Computed values

## Y$_5$AgIn$_4$ (P4/mmm), (101)-oriented surface, d$_{slab}$ = 10.5 Å
DFT-r2SCAN results
nearest-neighbor distance averaged over all atoms: 3.130 angstrom
film thickness (nucleus to nucleus): 9.784 angstrom
shortest interatomic distance d$_{min}$: 2.979 angstrom